DFT results

rhombohedral Ga₃AlP₂Sb₂ (space group R3m, no. 160) by r2SCAN meta-GGA → V/N 25 Å3/atom
FeSi-type RuSi (space group P213), -2% biaxial strain in the (111) plane by GAM → strain energy per atom 18.60 meV atom⁻¹, direction-averaged in-plane stress σ_ip (positive for tension) -11.69 GPa
orthorhombic KC (space group Immm, no. 71) by DFT-LDA (remark: doubtful: it includes the strain energy of another functional's geometry) → formation enthalpy 0.3 eV atom⁻¹
monoclinic Rb₂AuCuTe₂ (space group C2/m, no. 12) by rev-vdW-DF2 → calculated direct band gap 1.389 eV
KS (space group Immm) by B1WC → calculated direct band gap 3.016 eV
monoclinic CuCdInS₃ (space group Cm, no. 8) by r²SCAN0 → calculated band-gap energy 2.0 eV
cubic KNaLiAlH₆ (space group F4̄3m, no. 216) by DFT (PBEsol) → mean electronic dielectric constant ε_∞ 3.741, directionally averaged long-wavelength refractive index 1.934, birefringence Δn (n_e − n_o) 0.000
monoclinic NaAuBaTe₂ (space group P2/c, no. 13) by PET-OMat-S (machine-learned potential) → incompressibility 22 GPa
3R-molybdenum diselenide (space group R3m, no. 160), under uniaxial strain of +1% in the [11̄00] direction by DFT-LDA → lowest zone-center optical phonon frequency (negative if imaginary) 167.2 cm-1
rhombohedral Be₃Zn₂O₅ (space group R3m, no. 160) by r²SCAN+rVV10 → formation enthalpy -2.3 eV atom⁻¹
SrSn3S4 (space group R-3m) by r2SCAN meta-GGA → average electron effective mass 0.22 m₀
tetragonal W₃Si₂ (space group P4/mbm, no. 127) by rMS-RPBEl → density of states within about 0.2 eV of the Fermi energy 0.481 states/eV per atom
orthorhombic GaAlAsSb (space group Pmm2, no. 25), P = 3 GPa by r2SCAN meta-GGA (remark: without LO-TO splitting) → top zone-centre optical mode 366 cm-1
1T-zirconium(IV) sulfide by rev-vdW-DF2 → ω_max(Γ) of the simulation cell 320.2 cm-1
ottemannite (tin sesquisulfide) (space group Pnma, no. 62), under uniaxial strain of +1% in the [010] direction by PBEsol0 (remark: without LO-TO splitting) → top zone-centre optical mode 334 cm-1
Ca3Al (space group Pm-3m) by r2SCAN meta-GGA (remark: doubtful) → density of states within about 0.2 eV of the Fermi energy 1.237 states/eV per atom